trigonal GaBP₂ in P3m1, under biaxial strain of +3% in the (0001) plane by PBEsol+D3 -> strain-induced change in total energy 20.70 meV/atom, avg. in-plane stress (+ = tension) 6.731 GPa
tetragonal ordered Ga₀.₅Al₀.₅Sb in P4̄m2, under biaxial strain of +2.25% in the (001) plane by GGA-PBEsol -> strain-induced change in total energy 7.024 meV/atom, avg. in-plane stress (+ = tension) 1.714 GPa
rutile GeO₂, under biaxial strain of +4.5% in the (100) plane by rigid-ion Morse (force field) -> strain-induced change in total energy 57.65 meV/atom, avg. in-plane stress (+ = tension) 20.59 GPa
hexagonal La2O3 in P-3m1, +2.4% biaxial strain in the (0001) plane, other dimensions held by PET-OMat-S (machine-learned potential) -> strain-induced change in total energy 17.38 meV/atom, avg. in-plane stress (+ = tension) 6.581 GPa
trigonal HfSiC₂ in P3m1, under uniaxial strain of +3% in the [11̄00] direction, other dimensions fixed by DFT-LDA -> strain-induced change in total energy 10.08 meV/atom, uniaxial stress (+ tensile, − compressive) 8.364 GPa
tetragonal Bi₂O₂Se in I4/mmm, under biaxial strain of +0.75% in the (001) plane by PET-OMAD-S (machine-learned potential) -> strain-induced change in total energy 1.652 meV/atom, avg. in-plane stress (+ = tension) 2.014 GPa
rock-salt TiC in Fm3̄m, +1.6% (001) biaxial strain, out-of-plane dimension fixed by GFN1-xTB (tight binding) -> strain-induced change in total energy 9.629 meV/atom, avg. in-plane stress (+ = tension) 9.273 GPa
Cd2SSe in P-4m2, +2% uniaxial strain along [001], other dimensions held by Stillinger-Weber (force field) -> strain-induced change in total energy 3.102 meV/atom, uniaxial stress (+ tensile, − compressive) 1.877 GPa
hexagonal close-packed Ag, +1% (0001) biaxial strain, out-of-plane dimension fixed by GGA-PBEsol (remark: doubtful) -> strain-induced change in total energy 2.520 meV/atom
tetragonal CaC₂ in I4/mmm, +2.4% (100) biaxial strain, out-of-plane dimension fixed by optB88-vdW -> strain-induced change in total energy 9.917 meV/atom, avg. in-plane stress (+ = tension) 4.033 GPa
3R-AlCuO₂, -0.75% axial strain in the [112̄0] direction by GGA-PBEsol -> strain-induced change in total energy 0.550 meV/atom, uniaxial stress (+ tensile, − compressive) -2.092 GPa
zinc-blende BP in F-43m, +1.12% shear strain between [110] and [001] by SevenNet-l3i5 (machine-learned potential) -> strain-induced change in total energy 0.315 meV/atom, shear stress τ 0.769 GPa
face-centered tetragonal In, +1.2% axial strain in the [100] direction by r2SCAN meta-GGA (remark: doubtful: the k-mesh, or the interpolation on it, may be too coarse) -> strain-induced change in total energy -0.485 meV/atom, uniaxial stress (+ tensile, − compressive) -0.106 GPa
rock-salt CaTe in Fm-3m, -3% biaxial strain in the (111) plane, other dimensions held by PET-OMAD-S (machine-learned potential) -> strain-induced change in total energy 16.75 meV/atom, avg. in-plane stress (+ = tension) -3.012 GPa
tetragonal ordered Ge₀.₂₅Si₀.₇₅ in P4̄m2, -2.4% (001) biaxial strain, out-of-plane dimension fixed by MACE-MPA-0 (machine-learned potential) -> strain-induced change in total energy 14.53 meV/atom, avg. in-plane stress (+ = tension) -4.918 GPa
L12 Ag₃Mg in Pm3̄m, under biaxial strain of -2.4% in the (001) plane by PET-OMat-S (machine-learned potential) -> strain-induced change in total energy 4.948 meV/atom, avg. in-plane stress (+ = tension) -1.793 GPa
zinc-blende CdS in F-43m, +1.5% biaxial strain in the (110) plane by DFT-LDA -> strain-induced change in total energy 2.992 meV/atom, avg. in-plane stress (+ = tension) 1.461 GPa
Cu, under biaxial strain of +1.5% in the (001) plane by SevenNet-l3i5 (machine-learned potential) -> strain-induced change in total energy 1.527 meV/atom, avg. in-plane stress (+ = tension) 1.307 GPa
cubic ZnO in F4̄3m, under biaxial strain of -0.75% in the (001) plane by GGA-PBE -> strain-induced change in total energy 0.472 meV/atom, avg. in-plane stress (+ = tension) -0.872 GPa
rock-salt TiN in Fm-3m, +1% uniaxial strain along [111] by SevenNet-l3i5 (machine-learned potential) -> strain-induced change in total energy 0.990 meV/atom, uniaxial stress (+ tensile, − compressive) 3.333 GPa
orthorhombic NaNO₂ in Imm2, strained +0.75% in shear between [010] and [100] by GGA-PBE -> strain-induced change in total energy 0.020 meV/atom, shear stress τ 0.076 GPa
InAl2PAs2 in P3m1, -2.25% uniaxial strain along [1-100] by GFN1-xTB (tight binding) -> strain-induced change in total energy 1.823 meV/atom, uniaxial stress (+ tensile, − compressive) -0.955 GPa
B2NP in P-4m2, -1% biaxial strain in the (001) plane by PET-MAD-S 1.6+D3(BJ) (machine-learned potential) -> strain-induced change in total energy 2.531 meV/atom, avg. in-plane stress (+ = tension) -4.766 GPa
B2 AlRu, strained +3% in shear between [110] and [001] by PET-OMat-S (machine-learned potential) -> strain-induced change in total energy 4.809 meV/atom, shear stress τ 3.746 GPa